{"formula": "MgPd2", "sg": "Fd-3m", "xc": "DFT-r2SCAN", "formation energy [eV per atom]": -0.4}
{"formula": "ordered In0.2Ga0.2Al0.6As", "sg": "Imm2", "xc": "DFT-HSE06", "formation energy [eV per atom]": -0.5}
{"formula": "RbNaMgCl4", "sg": "I4mm", "xc": "DFT-r2SCAN", "formation energy [eV per atom]": -2.1}
{"formula": "CsRbTe", "sg": "F-43m", "xc": "WC", "formation energy [eV per atom]": -1.2}